Computed values

With GGA-PBEsol, we obtain for yttrium platinum germanide (YPt₂Ge₂) in No. 129 (at 9 gigapascals) (remark: without LO-TO splitting) a highest zone-center phonon frequency of 305 cm⁻¹.

With MACE-MPA-0 (machine-learned potential), we obtain for the Fe-Rh-Ag compound FeRhAg in No. 129 (remark: not the ground state; without LO-TO splitting) a highest zone-center phonon frequency of 208 cm⁻¹.

Calculations on the Cu-Cd-Al compound Cu₄CdAl in No. 12 with r²SCAN (remark: without LO-TO splitting) yield a highest zone-center phonon frequency of 299 cm⁻¹.

Calculations on rhodium lead arsenide (Rh₂PbAs) in No. 26 with GGA-PBEsol (remark: without LO-TO splitting) yield a highest zone-center phonon frequency of 290 cm⁻¹.

Calculations on Sc₅LaSiSe₃S₂ in No. 8 with PET-OMat-S (machine-learned potential) (remark: without LO-TO splitting) yield a highest zone-center phonon frequency of 365 cm⁻¹.

Calculations on the Ba-Pd-Zn compound BaPdZn₃ in No. 221 with MACE-MPA-0 (machine-learned potential) (remark: without LO-TO splitting) yield a highest zone-center phonon frequency of 237 cm⁻¹.

With PET-OMat-S (machine-learned potential), we obtain for Y2Ag2In3 in C2/m (remark: without LO-TO splitting) a highest zone-center phonon frequency of 152 cm⁻¹.

With r²SCAN, we obtain for the Pd-Pb compound Pd₂Pb₃ in No. 194 (remark: without LO-TO splitting) a highest zone-center phonon frequency of 154 cm⁻¹.